At the DD-PBE0 on HSE06 geometries level, a vanadium-for-lanthanum substitution in hexagonal lanthanum sesquioxide (charge +1, spin 1/2, about Cs symmetry, nucleus: La with 7 O at 2.36 to 2.64 Å, 4.0 Å from the atom with the most spin, mean of 2 alike) (remark: hardly checked against measurements for such a metal; the isotropic part lacks core polarization) shows a ¹³⁹La isotropic hyperfine coupling constant of -1.32 MHz and a b(¹³⁹La) (A∥ = a_iso + 2b) of -0.38 MHz.